Calculated properties

Y2PdAu [Amm2] was studied in r²SCAN, where its size of the Au NMR quadrupolar coupling C$_Q$ equals 250 MHz and its highest ν$_{NQR}$(Au) equals 132 MHz.
The 193Ir Mössbauer effect in Al$_2$IrLa [R$\bar{3}$m] was studied in r²SCAN, where its Mössbauer quadrupole splitting of iridium equals 0.70 mm/s, its iridium electric field gradient (V$_{zz}$) equals 4.55 ×10²¹ V/m² and its quadrupole asymmetry parameter for iridium equals 0.00.
In$_2$AuAg$_3$ [Cmmm] was studied in r²SCAN, where its gold electric field gradient (V$_{zz}$) equals -3.86 ×10²¹ V/m², its quadrupole asymmetry parameter for gold equals 0.42, its size of the Au NMR quadrupolar coupling C$_Q$ equals 51.0 MHz and its highest ν$_{NQR}$(Au) equals 26.2 MHz.
zircon-type neodymium chromate(V) was studied in HSE06 (remark: 4f levels left out), where its calculated band gap equals 2.21 eV.
zirconium cobalt (ZrCo) [Cmcm] was studied in r²SCAN+SOC, where its m$_{orb}$(Zr) for M ∥ b equals -0.013 μB.
RhCr$_2$C [R$\bar{3}$m] was studied in r²SCAN+SOC, where its orbital magnetic moment of chromium with spins along [2 4 $\bar{3}$] equals -0.012 μB and its orbital moment μ$_L$ of Cr for spins parallel to [0.50 1 0.02] equals -0.006 μB.
Within r²SCAN+SOC, LaYCoCu [Amm2] is found to have an orbital moment of La for c-axis magnetisation of -0.020 μB, an orbital moment of Y for c-axis magnetisation of 0.003 μB and a m$_{orb}$(Y) for M ∥ b of -0.006 μB.
Within r²SCAN+rVV10 with HSE06 band edges, the cubic copper(I) bromide (100)/tetragonal InGaP$_2$(001) [zincblende (100)] interface, coincidence cell 4 (remark: not checked against measurements) is found to have a VBO (CuBr relative to InGaP$_2$) of 0.29 eV.
Pt$_3$FeSc$_4$ [P4/mmm] was studied in r²SCAN, where its Curie point temperature equals 715 K, its mean-field estimate of the ordering temperature equals 974 K, its Curie-Weiss temperature θ$_{CW}$ equals 974 K and its energy span of the magnon dispersion equals 575 meV.
The 197Au Mössbauer spectrum of LaPdAuSn2 [P21/m] was studied in r²SCAN, where its Mössbauer quadrupole splitting of gold equals -0.41 mm/s, its gold electric field gradient (V$_{zz}$) equals -3.88 ×10²¹ V/m² and its quadrupole asymmetry parameter for gold equals 0.04.
Within r²SCAN, Zn$_4$B$_6$O$_{12}$Se [I$\bar{4}$3m] (temperature: 600 K) is found to have a four-phonon share of heat-carrying phonon scattering in per cent of 9 and a percentage of κ$_{lat}$ carried by phonon coherences of 9.
Within r²SCAN, La2CeCuS5 [Cmc21] is found to have a Bader partial charge averaged over La sites of 1.91 e, a Bader partial charge averaged over Ce sites of 1.84 e, a Bader partial charge averaged over Cu sites of 0.42 e and a Bader partial charge averaged over S sites of -1.22 e.